| crystal | symmetry | functional | remark | E_form [eV atom⁻¹] | expt. |
|---|---|---|---|---|---|
| silver indium telluride (AgInTe2) | No. 156 | r2SCAN+SOC | doubtful: it includes the strain energy of another functional's geometry | -0.30 | AgInTe2 (I-42d): formation enthalpy -123 kJ/mol |
| Mg2TaCu | I4/mmm | PET-OMat-S (machine-learned potential) | - | 0.26 | - |
| AuAg2Zn | I-4m2 | PBEsol | - | -0.10 | - |
| GeNbY | No. 129 | PET-MAD-S 1.6 (machine-learned potential) | - | -0.75 | - |
| MoPdTi | No. 129 | RPA@r2SCAN | - | -0.41 | - |
| Co4NiPt3 | No. 21 | LDA | doubtful: it includes the strain energy of another functional's geometry | 0.01 | - |
| Al2As4In3Sb | No. 160 | LAK | doubtful: it includes the strain energy of another functional's geometry | -0.40 | - |
| ordered Nb2.5Ta0.5Sn | No. 115 | PET-OMAD-S (machine-learned potential) | - | -0.20 | - |
| Sn5S4Te | R-3m | r2SCAN+rVV10 | - | -0.43 | - |
| AlPSiSe | P3m1 | rev-vdW-DF2 | - | -0.43 | - |
| Cs2NbF4 | I4/mmm | LDA | - | -2.52 | - |
| Mn7Al2 | P-3m1 | OFR2 | doubtful: it includes the strain energy of another functional's geometry | -0.15 | - |
| HfZr3P4 | Pm-3m | r2SCAN | - | -1.48 | - |
| Cd4SbAsI2 | I-4 | PBEsol | - | -0.28 | - |
| AlMgRhTi | No. 216 | PET-OMAD-S (machine-learned potential) | - | -0.53 | - |
| BaCu2GaS4 | No. 121 | TPSS | doubtful: it includes the strain energy of another functional's geometry | -0.82 | - |
| Ag2SSe3SiZn | No. 31 | rev-vdW-DF2 | doubtful: it includes the strain energy of another functional's geometry | -0.39 | - |
| C2HfN2V3 | No. 47 | r2SCAN | - | -0.96 | - |
| sodium nitrite (NaNO2) | No. 5 | GAM | - | -0.79 | NaNO2 (II): formation enthalpy -359.4 kJ/mol |
| AsOsPd | No. 216 | r2SCAN | - | 0.13 | - |
| Ca3N8Ru2Sr5 | No. 1 | LDA | doubtful: it includes the strain energy of another functional's geometry | -0.81 | - |
| Br3Cs4Cu | No. 65 | PBEsol | - | -1.26 | - |
| NO2SrV | No. 46 | PBEsol | - | -2.18 | - |
| MgLaPd2Ga | I-4m2 | LDA | - | -0.72 | - |
| InNi2Pt3 | No. 123 | PBEsol | - | -0.14 | - |
| CsS2Y | No. 166 | RPA@r2SCAN | - | -2.25 | - |
| AgAu5Cd2 | No. 139 | PBEsol | - | -0.14 | - |
| In5AsSb4 | I-4 | r2SCAN | - | -0.27 | - |
| HfPdSi | Pnma | PBEsol | - | -1.03 | - |
| Mn2RuSi | No. 47 | PET-OMat-S (machine-learned potential) | - | -0.33 | - |
| Co9CuPd2 | No. 71 | r2SCAN | - | 0.05 | - |
| Al4As2InN3 | No. 160 | r2SCAN | - | -0.59 | - |